| Crystal | Functional | Interfacial distance [Å] |
|---|---|---|
| Cu (001) bonded to Zr-terminated orthorhombic perovskite-structured SrZrO3 (010) | r²SCAN+rVV10 | 1.90 |